{"compound": "Ge2Ni4Si2Ti3", "space_group": "C2/m, no. 12", "system": "neutral H interstitial defect, supercell size: 33 atoms, reference: pure elements", "method": "PBEsol", "formation enthalpy [eV]": 0.6}
{"compound": "Al3Co4Ga", "space_group": "Pmmm, no. 47", "system": "neutral Co vacancy (next to 4 Al and 4 Ga), supercell size: 32 atoms, reference: pure elements", "method": "LDA", "remark": "doubtful: it includes the strain energy of another functional's geometry", "formation enthalpy [eV]": 0.8}
{"compound": "Se7TaTeW3", "space_group": "P3m1, no. 156", "system": "neutral W vacancy (site 3 of 3), supercell size: 48 atoms, reference: pure elements", "method": "rev-vdW-DF2", "remark": "doubtful: it includes the strain energy of another functional's geometry", "formation enthalpy [eV]": 4.5}
{"compound": "GaAl3P2As2", "space_group": "P-4m2", "system": "neutral Al vacancy (next to 2 As and 2 P), 32-atom cell, from the pure elements", "method": "HSE06", "remark": "doubtful: it includes the strain energy of another functional's geometry", "formation enthalpy [eV]": 5.4}
{"compound": "Al7Ti6", "space_group": "R-3m, no. 166", "system": "neutral Ti vacancy (16-fold site), titanium-rich, 52 atoms/cell", "method": "SevenNet-l3i5 (machine-learned potential)", "formation enthalpy [eV]": 2.2}
{"compound": "AgS2", "space_group": "P2/c, no. 13", "system": "neutral O interstitial defect, sulfur-rich, 24 atoms/cell", "method": "HSE06", "remark": "doubtful: it includes the strain energy of another functional's geometry", "formation enthalpy [eV]": -0.7}
{"compound": "In5S8", "space_group": "I-4m2, no. 119", "system": "neutral S vacancy (4-fold site), sulfur-rich, 26 atoms/cell", "method": "r2SCAN", "formation enthalpy [eV]": -0.9}
{"compound": "Nb5Ge2Sb", "space_group": "I4/mcm", "system": "neutral H interstitial, 32-atom cell, from the pure elements", "method": "HSE06", "remark": "doubtful: it includes the strain energy of another functional's geometry", "formation enthalpy [eV]": -0.5}
{"compound": "Au3Ga4PdY2", "space_group": "P-4m2, no. 115", "system": "neutral Au vacancy (5-fold site), supercell size: 30 atoms, reference: pure elements", "method": "HSE06", "remark": "doubtful: it includes the strain energy of another functional's geometry", "formation enthalpy [eV]": 1.3}
{"compound": "Al6InN8Y", "space_group": "Pm, no. 6", "system": "neutral N vacancy (site 2 of 8), supercell size: 32 atoms, reference: pure elements", "method": "optB86b-vdW", "remark": "doubtful: it includes the strain energy of another functional's geometry", "formation enthalpy [eV]": 5.5}
{"compound": "AgBr2ClCs", "space_group": "I4/mmm, no. 139", "system": "neutral antisite Br on the Ag sublattice (4-fold site), supercell size: 30 atoms, reference: pure elements", "method": "LDA", "remark": "doubtful: it includes the strain energy of another functional's geometry", "formation enthalpy [eV]": 0.2}
{"compound": "CoGePd", "space_group": "P-62m, no. 189", "system": "neutral antisite Co on the Ge sublattice (next to 3 Co, 2 Ge and 6 Pd), supercell size: 27 atoms, reference: pure elements", "method": "MACE-MPA-0 (machine-learned potential)", "remark": "not the ground state", "formation enthalpy [eV]": 1.0}
{"compound": "AtCoO6Pb", "space_group": "P312, no. 149", "system": "neutral H interstitial defect, supercell size: 27 atoms, reference: pure elements", "method": "PBEsol", "remark": "doubtful: the cell isn't fully relaxed", "formation enthalpy [eV]": 2.2}
{"compound": "InGa6As7", "space_group": "Cm", "system": "neutral Ga vacancy (site 5 of 6), 42-atom cell, from the pure elements", "method": "PET-OMat-S (machine-learned potential)", "formation enthalpy [eV]": 3.0}
{"compound": "In3Ga5As8", "space_group": "Pm", "system": "neutral Ga-on-In antisite (site 3 of 3), 32-atom cell, from the pure elements", "method": "r2SCAN", "formation enthalpy [eV]": -0.1}
{"compound": "MgNbRuAl", "space_group": "F-43m", "system": "neutral Mg-on-Ru antisite, 32-atom cell, from the pure elements", "method": "r2SCAN", "formation enthalpy [eV]": 4.7}
{"compound": "Ni2PtRh5", "space_group": "I4/mmm, no. 139", "system": "neutral Ni vacancy, supercell size: 32 atoms, reference: pure elements", "method": "PBEsol", "formation enthalpy [eV]": 1.9}
{"compound": "TaNb7AsP7", "space_group": "P2", "system": "neutral As-on-P antisite (site 3 of 5), 32-atom cell, from the pure elements", "method": "r2SCAN", "formation enthalpy [eV]": 0.7}
{"compound": "CGeSi", "space_group": "P1, no. 1", "system": "neutral H interstitial defect, supercell size: 48 atoms, reference: pure elements", "method": "LDA", "remark": "doubtful: it includes the strain energy of another functional's geometry", "formation enthalpy [eV]": 0.0}
{"compound": "GaMnRuTa", "space_group": "F-43m, no. 216", "system": "neutral Ta vacancy, supercell size: 32 atoms, reference: pure elements", "method": "PBEsol", "formation enthalpy [eV]": 2.7}
{"compound": "Au4Cu3", "space_group": "I4/mmm", "system": "neutral Au-on-Cu antisite (13-fold site), 35-atom cell, Cu-rich", "method": "HSE06", "remark": "doubtful: it includes the strain energy of another functional's geometry", "formation enthalpy [eV]": 0.3}
{"compound": "HfLa2O5", "space_group": "Cmcm, no. 63", "system": "neutral antisite La on the Hf sublattice, supercell size: 48 atoms, reference: pure elements", "method": "SevenNet-l3i5 (machine-learned potential)", "formation enthalpy [eV]": 2.5}
{"compound": "Ir2PtZr", "space_group": "P4/mmm, no. 123", "system": "neutral Pt vacancy, supercell size: 32 atoms, reference: pure elements", "method": "r2SCAN+rVV10+SOC", "remark": "doubtful: it includes the strain energy of another functional's geometry", "formation enthalpy [eV]": 3.7}
{"compound": "Ca3Pd7Ag2", "space_group": "C2/m", "system": "neutral Ag interstitial, 36-atom cell, from the pure elements", "method": "HSE06", "remark": "doubtful: it includes the strain energy of another functional's geometry", "formation enthalpy [eV]": 1.0}